DFT (PBEsol) run on alpha-cristobalite SiO2 (101) surface carrying 4.9 × 10¹⁴ single silanols/cm², band of the skeletal bend at N bonded to two C and Hf (mixed with the Hf-N stretch of N bonded to two C and Hf; rock of CH3 bonded to N; one mode per cell) at the reacting site after the step O-H* + HfCp(NMe2)3 → O-Hf(NMe2)3* + CpH, supercell cross-section 1.6 nm² (remark: such values missed their lab check in r2SCAN+rVV10; the product may have lower forms) finished: band position (harmonic approximation) = 488 cm^-1
r2SCAN+rVV10 run on bare Rh(111) surface, gain peak (mostly the rock of CH3 bonded to C) in the infrared difference spectrum (after less before, reacting groups only, field normal to the surface, 20 cm-1 line width) of the step ZnEt2 → ZnEt* + Et*, supercell cross-section 1.0 nm² (remark: such values missed their lab check in r2SCAN+rVV10; the product may have lower forms) finished: band position (harmonic approximation) = 1134 cm^-1
rev-vdW-DF2 run on β-Si3N4(0001) with 6.0 NH2 and 6.0 NH per nm², band of the bend of NH bonded to two Si (the highest in wavenumber of 3 such; one mode per cell) at the reacting site after the step N-HfCl3* + NH3 → N-HfCl2(NH2)* + HCl (earlier: HfCl4 binds at N-H and loses Cl as HCl), 1.5 nm² cell (remark: such values missed their lab check in r2SCAN+rVV10; the product may have lower forms) finished: band position (harmonic approximation) = 1266 cm^-1
DFT (PBEsol) run on a-InGaZnO4 (6.9 OH/nm²), band of the Si-N stretch of N bonded to two C and Si (mixed with the symmetric N-C stretch of CH3 bonded to N; one mode per cell) at the reacting site before the step O-H* + O-SiMe2(NMe2)* → (O)2SiMe2* + HNMe2 (earlier: SiMe2(NMe2)2 binds at O-H and loses NMe2 as HNMe2), supercell cross-section 1.2 nm² (remark: such values missed their lab check in r2SCAN+rVV10; one small patch, and a learned potential made the glass) finished: band position (harmonic approximation) = 587 cm^-1
DFT (PBEsol) run on sphalerite-type ZnS(110) with a 2:1 mix of molecular and dissociated (SH + H) H2S, totaling one molecule per surface Zn, band of the Si-S stretch of SH bonded to Si and Zn (one mode per cell) at the reacting site after the step S-H* + SiMe3(NMe2) → S-SiMe3* + HNMe2, supercell cross-section 1.2 nm² (remark: the product may have lower forms) finished: band position (harmonic approximation) = 412 cm^-1
rev-vdW-DF2 run on clean Si(111)-2 × 2 bearing adatoms, band of the Si-Si stretch of SiH2 bonded to two Si (mixed with the Si-Si stretch of SiH3 bonded to Si; one mode per cell) at the reacting site after the step Si2H6(g) → Si2H5* + H* (at an adatom and the nearest rest atom (bare Si and bare Si)), supercell cross-section 1.5 nm² (remark: the product may have lower forms) finished: band position (harmonic approximation) = 453 cm^-1
DFT (PBEsol) run on bare monoclinic ZrO2(-111), band of the Hf-Cl stretch of Cl bonded to Hf (one mode per cell) at the reacting site after the step HfCl3* → HfCl2* + Cl* (earlier: HfCl4 dissociates at its bond to Cl), 1.3 nm² cell (remark: such values missed their lab check in r2SCAN+rVV10; the product may have lower forms; less sure, as it couples to atoms that were held) finished: band position (harmonic approximation) = 384 cm^-1
r2SCAN+rVV10 run on bare Ir(111) surface, band of the bend of SiH bonded to three Ir (the lower in wavenumber of 2 such; one mode per cell) at the reacting site after the step SiH2Cl* → SiH2* + Cl* (earlier: SiH2Cl2 dissociates at its bond to Cl), supercell cross-section 1.0 nm² (remark: such values missed their lab check in r2SCAN+rVV10; one H had left the Si atom beforehand, which the equation doesn't show; the product may have lower forms) finished: band position (harmonic approximation) = 527 cm^-1, ω_harm (D in place of H) = 383 cm^-1
DFT (PBEsol) run on bare Mo(110) surface, band of the bend of CH bonded to two C and O (the higher in wavenumber of 2 such; one mode per cell) at the reacting site after the step AlMe2(OiPr) → AlMe(OiPr)* + Me*, supercell cross-section 1.1 nm² (remark: such values missed their lab check in r2SCAN+rVV10; the product may have lower forms) finished: band position (harmonic approximation) = 1283 cm^-1
r2SCAN+rVV10 run on bare Ru(0001) surface, gain peak (mostly the C-O stretch of CO bonded to Ni) in the infrared difference spectrum (after less before, reacting groups only, field normal to the surface, 20 cm-1 line width) of the step Ni(CO)4 → Ni(CO)3* + CO*, supercell cross-section 1.0 nm² (remark: such values missed their lab check in r2SCAN+rVV10; the product may have lower forms) finished: band position (harmonic approximation) = 2105 cm^-1
PBEsol at r2SCAN's lattice run on hexagonal lanthanum(III) oxide, Sr dopant on a La site next to a N dopant on an O site, charge +3, at a 4-fold site of O, C1 but nearly Cs symmetry, local vibrational mode: the 3rd highest of 3, mostly of atoms other than the defect's N (remark: its lab check passed, but had no case like this) finished: harmonic wavenumber ν̃ = 638 cm^-1
r2SCAN+rVV10 run on hydroxylated α-Al2O3(0001) (15.3 bridging OH/nm²), band of the umbrella of CH3 bonded to O (mixed with the antisymmetric deformation of CH3 bonded to O; 2 modes per cell) at the reacting site after the step O-H* + SiPh(OMe)3 → O-SiPh(OMe)2* + MeOH, supercell cross-section 1.4 nm² (remark: such values missed their lab check in r2SCAN+rVV10; the product may have lower forms) finished: ω_harm (intensity-weighted mean) = 1470 cm^-1, ω_harm (D in place of H) = 1070 cm^-1